| crystal | symmetry | system | theory | calculated widest band gap in the vicinity of the Fermi level [eV] | calculated occupied-unoccupied gap [eV] |
|---|---|---|---|---|---|
| Li5CuO2S | P4/mmm, #123 | substitutional As impurity at the S site, 1 in 4 | r2SCAN+rVV10 | 1.888 | 0.000 |